{"formula": "zinc-blende Ge0.5Si0.5", "sg": "F-43m", "case": "iron on the silicon site (Fe_Si)", "xc": "r2SCAN", "remark": "this charge state isn't settled", "Bader charge of the Fe atom in charge state -1 [e]": 0.34, "Bader charge of the Fe atom in charge state -2 [e]": 0.38}
{"formula": "h-BN", "sg": "P63/mmc", "case": "Fe on B's site", "xc": "r²SCAN+rVV10", "Bader charge of the Fe atom in charge state 0 [e]": 1.50, "Bader charge of the Fe atom in charge state -1 [e]": 1.22, "Bader charge of the Fe atom in charge state -2 [e]": 1.00}
{"formula": "substitutional Fe on the Mo site with an adjacent H adatom in freestanding single-layer 2H-MoS2", "xc": "HSE06", "remark": "such sites, shapes and spins missed their lab check", "Bader charge of the Fe atom in charge state -1 [e]": 0.92, "d_min(H–S) in charge state -1 [Å]": 1.35, "vertical distance of H above the outermost atomic plane, charge -1 [Å]": 1.09, "Bader charge of the H atom in charge state -1 [e]": -0.01, "total magnetic moment (spin only) in charge state -2 [μ_B]": 3, "d_min(Fe–S) in charge state -2 [Å]": 2.24}